DFT-r2SCAN predicts that InRuO$_{4}$ (P2$_{1}$/c) (300 K) has an a-axis lattice thermal conductivity of a single 100 nm grain of 6.8 W/m-K, a lattice contribution to the thermal conductivity along b within one grain of size 100 nm of 6.5 W/m-K and a lattice contribution to the thermal conductivity along c within one grain of size 100 nm of 7.3 W/m-K.
DFT-r2SCAN predicts that Gd$_{4}$Hf$_{3}$O$_{12}$ (P$\bar{1}$) has a vibrational free energy at 50 K of 60 meV per atom, a vibrational free energy at 100 K of 58 meV per atom, a vibrational free energy at 200 K of 48 meV per atom, a vibrational free energy at 298 K of 29 meV per atom, a vibrational free energy at 600 K of -64 meV per atom and a vibrational free energy at 1000 K of -244 meV per atom.